Calculated properties

In the lab, Mg0.5Zn0.5O (alloy) shows a band gap of 4.5 eV (film, metastable solid solution). Calculations on MgZnO2 (I41/amd) (+1% uniaxial strain along [100]) with HSE06@PBE yield a calculated band gap of 3.79 eV.
With MS2, we obtain for Ge2BiGaTe5 (P3m1, No. 156) a calculated band gap of 0.00 eV.
With r2SCAN, we obtain for HfZrO4 (Pc) (at 4.5 GPa) a calculated band gap of 4.32 eV.
With GW (G0W0@PBE), we obtain for NaRbH2O2 (Pm, No. 6) (uniaxial strain ∥ [001]: -1%) a calculated band gap of 5.27 eV.
Calculations on the manganese copper cobalt germanide Mn2CuCoGe2 (P-6m2, No. 187) with PBE yield a calculated band gap of 0.00 eV.
Calculations on intermetallic NiW (P4/mmm, No. 123) with PBEsol yield a calculated band gap of 0.00 eV.
Calculations on Bi3SbTe6 (Pm, No. 6) with HSE06 yield a calculated band gap of 0.70 eV.
With PBE0, we obtain for pre-perovskite PTO (I4/m, No. 87) (under biaxial strain of +2.25% in the (001) plane) a calculated band gap of 4.23 eV.
Calculations on Ag2IBr (P4/nmm, No. 129) with HSE06@PBE yield a calculated band gap of 1.82 eV.
Calculations on the zirconium tungsten germanide Zr2WGe6 (C222, No. 21) with PBEsol yield a calculated band gap of 0.00 eV.
With HSE06@PBE, we obtain for Sn3GeO8 (Cmmm, No. 65) (+2% uniaxial deformation along [010], cell otherwise fixed) a calculated band gap of 2.51 eV.
With HSE06@PBE, we obtain for SnGeO2 (P4/nmm) a calculated band gap of 1.31 eV.